Calculated properties

thermal ALD cycle WO₂Cl₂ / purge / CH₃OH / purge for W on W(110), doses: 10 Pa for 2 s then 100 Pa for 10 s, with 5 s purges / a mean-field microkinetic model on rev-vdW-DF2 (worse than guessing on published processes) (remark: this model missed its lab check; saturation is unsure, as dense layers rebuild the surface; no growth of W; that may be false, as this functional puts deposition too far uphill) / net W growth per cycle (100 °C): 0.00 atoms/nm² / net W growth per cycle (200 °C): 0.00 atoms/nm² / net W growth per cycle (300 °C): 0.00 atoms/nm² / net W growth per cycle (400 °C): 0.00 atoms/nm²